Simulation summary

[r²SCAN] YAg2Ga2 (space group I4/mmm), on the lattice of YAg2Si2: elastic constant C33 = 159.9 GPa, elastic constant C44 = 48.87 GPa, Poisson's ratio (Hill average) = 0.382